First-principles data

Compound  Symmetry  Method  Formation energy [eV per atom]
NbCoRu  P63/mmc  r2SCAN  -0.17
CuBS2  I-42d  r2SCAN  -0.45